DFT results

crystal  system  theory  remark  result
amorphous Si3N4 with 4.3 NH2 and 4.3 NH per 100 Å² of surface  reaction N-H* + AlMe3 → N-AlMe2* + CH4 (AlMe3 = trimethylaluminium), lateral cell area: 1.16 nm²  r2SCAN+rVV10  this method missed its lab check on barriers; its edge-sharing tetrahedra may be unusually reactive; one patch of a glass that a learned potential made; the slab has a lower form  energy barrier with respect to the adsorbed state 1.00 eV; transition-state energy relative to the separated reactants -0.65 eV
clean silicon (001) surface with a 2×1 reconstruction  reaction C2H2(g) → C2H2* (addition to dangling bonds; one C atom bonds to each site) at neighbouring atoms of two dimers in one row (bare Ge and bare Ge), 2.36 nm² slab cell  r2SCAN+rVV10  this method missed its lab check on barriers; a state with two lone dangling bonds may have a lower, spin-polarized form  activation energy with respect to the adsorbed reactant 0.22 eV; transition-state energy relative to the separated reactants -0.35 eV; reverse barrier 1.69 eV
amorphous SiO2 with a surface OH concentration of 4.1 per nm²  reaction O-H* + (O)2Zr(C5H5)(NMe2)* → (O)3Zr(C5H5)* + HNMe2 (later ligand exchange; following O-H* + ZrCp(NMe2)3 → O-Zr(C5H5)(NMe2)2* + HNMe2 and then O-H* + O-Zr(C5H5)(NMe2)2* → (O)2Zr(C5H5)(NMe2)* + HNMe2; the grafted Zr is bonded to two O of the surface), 1.45 nm² slab cell  r2SCAN+rVV10  this method missed its lab check on barriers; may be largely strain; one patch of a glass that a learned potential made  energy barrier 0.19 eV; Ea,rev (from adsorbed products) 0.57 eV; overall energy barrier including desorption (largest rise from any state to a later one) 0.63 eV
amorphous H12Si108 (a-Si:H, 10 at.% H)  reaction Si-Si + HF → Si-F + H-Si of one molecule with one Si-Si bond, at one representative 2.36 Å bond, attacked Si coordinated to 4 Si, leaving Si coordinated to 4 Si at 88°, 102° and 111° to that bond  PBE0-D3(BJ) on r2SCAN+rVV10 geometries  barely checked against measurements; a learned potential made the glass; probably about 0.2 eV too low, to judge by coupled cluster on molecules; the highest of 2 saddles  barrier to reaction from the molecule's energetically most favourable state beside the bond 1.16 eV
Si(100)-(2×1) with one Si–NH2 and one Si–H per dimer and all Si–NH2 sites along the same edge of the row  reaction BuSH → SBu* + H* (by S-H scission, opening one of the surface's Si-Si bonds; BuSH = butanethiol), lateral cell area: 1.18 nm²  r2SCAN+rVV10  this method missed its lab check on barriers  energy barrier with respect to the adsorbed state 1.57 eV; transition-state energy relative to the separated reactants 1.03 eV
4H-SiC(0001), with one OH on each top Si atom  reaction Mo(CO)6 → Mo(CO)5* + CO, 0.98 nm² cell  optB88-vdW//r2SCAN+rVV10  r2SCAN+rVV10 missed its lab check on barriers; on the hexagonally stacked one of this polytype's two terraces  energy barrier with respect to the adsorbed state 1.43 eV; transition-state energy relative to the separated reactants 0.93 eV
bare Ru(0001)  reaction C4H9S* → C4H9* + S* at a full inhibitor layer of butanethiol (bound by BuSH → C4H9S* + ½ H2; 5.7 per nm²), 1.57 nm² cell  RPBE//r2SCAN+rVV10  r2SCAN+rVV10 missed its lab check on layers' densities and losses  energy barrier 0.88 eV
OH-terminated amorphous HfO2 (6.7 OH nm⁻²)  reaction ZrCl4 → ZrCl3* + Cl*, lateral cell area: 1.19 nm²  optB88-vdW//r2SCAN+rVV10  r2SCAN+rVV10 missed its lab check on barriers; includes a surface proton's move; one patch of a glass that a learned potential made  energy barrier with respect to the adsorbed state 0.88 eV
clean (100)-oriented TiN surface  reaction AlMe2(OiPr) → C5H12AlO* + H* (by C-H scission, on the surface's metal atoms; AlMe2(OiPr) = isopropoxodimethylaluminium), lateral cell area: 1.16 nm²  RPBE//r2SCAN+rVV10  r2SCAN+rVV10 missed its lab check on barriers  energy barrier with respect to the adsorbed state 1.98 eV; transition-state energy relative to the separated reactants 1.26 eV
amorphous Al2O3 slab terminated by 7.2 F per nm²  reaction HfCl4 → HfCl3* + Cl*, lateral cell area: 1.11 nm²  r2SCAN+rVV10  this method missed its lab check on barriers; an unconfirmed saddle; includes a rearrangement of the surface; one patch of a glass that a learned potential made; the slab has a lower form  energy barrier with respect to the adsorbed state 0.18 eV
amorphous InGaZnO4 with a surface OH concentration of 6.9 per nm²  reaction O-H* + SiMe3(NMe2) → O-SiMe3* + HNMe2 (first ligand exchange), 1.16 nm² slab cell  HSE06-D3(BJ)//r2SCAN+rVV10  r2SCAN+rVV10 missed its lab check on barriers; one patch of a glass that a learned potential made  activation energy with respect to the adsorbed reactant 0.70 eV; transition-state energy relative to the separated reactants -0.37 eV; Ea,rev (from adsorbed products) 1.20 eV; overall energy barrier including desorption (largest rise from any state to a later one) 0.70 eV
(2×1) phase of H-covered Ge(001)  reaction H* + H* → H2(g) (recombinative desorption) at neighbouring atoms of two dimers in one row (Ge-H and Ge-H), 2.56 nm² slab cell  HSE06-D3(BJ)//r2SCAN+rVV10  r2SCAN+rVV10 missed its lab check on barriers  energy barrier 1.72 eV; Ea,rev (from adsorbed products) 0.09 eV
H-covered Si(001)-2×1  reaction H* + H* → H2(g) (recombinative desorption) at neighbouring atoms of two dimers in one row (Si-H and Sn-H), 2.36 nm² cell  HSE06-D3(BJ)//r2SCAN+rVV10  r2SCAN+rVV10 missed its lab check on barriers  energy barrier 1.65 eV; Ea,rev (from adsorbed products) 0.05 eV; overall energy barrier including desorption (largest rise from any state to a later one) 1.72 eV
hydrogen-free a-SiOC containing 9 at.% carbon (Si42C10O64 cell)  reaction Si-C + H2 → Si-H + H-C of one molecule with one Si-C bond, for the bond with the lowest-lying transition state identified  rev-vdW-DF2 on r2SCAN+rVV10 geometries  barely checked against measurements; the glass is a bond-switching model; probably about 0.2 eV too low, to judge by coupled cluster on molecules  barrier to reaction from the molecule's energetically most favourable state beside the bond 1.62 eV
H-covered Ge(110)  reaction H* + H* → H2(g) (recombinative desorption) at two bonded surface atoms (Ge-H and Sn-H), 1.36 nm² cell  HSE06-D3(BJ)//r2SCAN+rVV10 with a ωB97M-V cluster correction  r2SCAN+rVV10 missed its lab check on barriers; a higher saddle may lie on the way; the surface rearranged as it relaxed  energy barrier 2.18 eV; Ea,rev (from adsorbed products) 1.12 eV